Q: What does r²SCAN+rVV10 give for thallium bismuth selenide (R-3m, rhombohedral)?
A: The magnetic moment is 0.00 μB/atom.

Q: What does HSE06 hybrid DFT give for Zn2SeS (Cmmm)?
A: The magnetic moment is 0.00 μB/atom.